First-principles data

Crystal, Space group, Case, Theory, Remark, Result, measured
C1 N2 Nb2 Y1 (011̄2) surface, "P3̄m1, No. 164", -, PBE, -, γ_surf 1.20 J m-2, -
I4 Mg1 Sn1, "P3̄1m, No. 162", -, G₀W₀@r²SCAN, -, calculated fundamental band gap from G₀W₀ 3.49 eV, -
Cu2 Ge1 S4 Sc1, "Cm, No. 8", -, r2SCAN, -, ρ 4.27 g cm⁻³; decomposition energy (negative if stable) 86 meV atom⁻¹; electronic DOS g(E_F) 0.33 per eV per atom, -
As1 Eu1 F1 Zn1, "R3̄m, No. 166", -, r2SCAN, -, V/N 19.7 Å³/atom, -
Be2 Se5 Zn3, "C2, No. 5", -, HSE06, -, calculated smallest direct gap 3.30 eV; ρ 4.94 g cm⁻³; decomposition energy (negative if stable) 16 meV atom⁻¹, -
H2 Nb2 Sn1 Ti1 (011) surface, "Ama2, No. 40", another cut, r²SCAN+rVV10, -, γ_surf 1.83 J m-2, -
"ZnTe, doped with 10^18.3 cm⁻³ Li, grown at 1000 °C with anion share 0.8", -, -, VASP (PBEsol with hybrid band edges), -, log10 of the hole concentration in cm⁻³ 18.06; base-10 logarithm of the equilibrium solubility in cm⁻³ 21.08; chemical-potential supersaturation -0.612 eV, -
"2H-AlGa₃N₄ (thickness 10 µm, doping 2e15 cm⁻³)", -, -, PBEsol, -, formation energy relative to the binaries 4.1 meV atom⁻¹, -
"3C-SiC, doped with 10^20.4 cm⁻³ Al, grown at 2200 °C with anion share 0.5 and 10^−1 bar of hydrogen, annealed at 1200 °C", -, -, VASP (PBEsol with hybrid band edges), "hydrogen from H2 or its compound with the anion, whichever gives it the lower chemical potential; in holes, at the solubility limit", common logarithm of the doping limit per cubic centimetre 20.14, -
NaCl-type SrTe, -, -, r²SCAN+rVV10, -, V/N 37.0 Å³/atom, -
Hf1 S2 Sr1, "P6₃/mmc, No. 194", -, r2SCAN, -, bulk elastic modulus 97 GPa, -
IrZnSn, F-43m, -, r2SCAN, -, formation energy -0.23 eV/atom, -
Ga4 H1 Ni1 Sc1, "Cmcm, No. 63", no spin, r2SCAN, -, calculated electronic band gap 0.00 eV, -
Cl3 O2 Pb2 Tl1, "C2/m, No. 12", -, r²SCAN+rVV10, -, total magnetic moment per atom 0.00 Bohr magnetons per atom, -
Ca1 Mg1 Si1, "P4/nmm, No. 129", -, r2SCAN, -, formation energy -0.48 eV/atom, -
"WSe₂ doped to 10^20.65 cm⁻³ with tantalum, grown at 1100 °C in 10^−3.5 bar of hydrogen with the anion chemical potential a fraction 0.3 of the way from the anion-poor to the anion-rich limit, and subsequently annealed at 425 °C", -, -, VASP (PBEsol with hybrid band edges), -, log10 of the hole concentration in cm⁻³ 20.65; acceptor depth 0.158 eV; base-10 logarithm of the equilibrium solubility in cm⁻³ 20.84; chemical-potential supersaturation -0.125 eV, -
Be1 S2 Zn1, "I4̄2d, No. 122", -, HSE06, -, calculated electronic band gap 4.12 eV, -
"Si: silicon with 1 C, 1 F and 1 H added, and 3 Si removed, in charge state −1, structure c8541a", -, -, r2SCAN, -, energy change from the start -0.60 eV, -
Hf3 N4, "C2/m, No. 12", -, r2SCAN, -, calculated smallest direct gap 1.33 eV, "Hf3 N4 (cubic Th3P4 type, I-43d): band gap 1.8 eV (nearly direct; spectroscopy combined with theory, soft X-ray spectroscopy)"
Rh₃Au overlayer on Rh(111), -, -, VASP (RPBE), -, mean d-band energy -1.67 eV; minimum exchange energy with the second layer 1.01 eV; height of OH above the scaling line 0.11 eV; oxygen reduction overpotential 1.08 V, -
Ca1 O6 V2, "C2/m, No. 12", -, r2SCAN, -, calculated smallest direct gap 3.23 eV, -
Ag2 Na1 S4 Ta1, "Fmm2, No. 42", -, r²SCAN+rVV10, -, total magnetic moment per atom 0.00 Bohr magnetons per atom, -
(111)-oriented platinum surface, -, -, our DFT code (PBE), -, minimum exchange energy with the second layer 0.00 eV; height of OH above the scaling line 0.33 eV; oxygen reduction overpotential 0.735 V; η(HER) 0.32 V, -
Ga16 H1 Hf4 Ir2, "I4mm, No. 107", no spin, r2SCAN, -, ρ 9.84 g cm⁻³; E_coh 4.16 eV/atom; electronic DOS g(E_F) 0.291 per eV per atom, -